Simulation summary

Crystal & System & Functional & Remark & Sb Bader charge (ground state) [e] \\
\hline
α-cristobalite SiO2(101) with 4.9 single silanols per nm² & Sb atom (in C5H14OSbSeSi; bonded to O and Se, and to O of the surface) of the adsorbed product of the step O-Sb(OEt)2* + Se(SiMe3)2 → O-Sb(OEt)(Se(SiMe3))* + SiMe3(OEt) (earlier: Sb(OEt)3 binds at O-H and loses OEt as EtOH), coverage 0.61 per nm² & r²SCAN on r²SCAN+rVV10 geometries & the product may have lower forms & 1.63 \\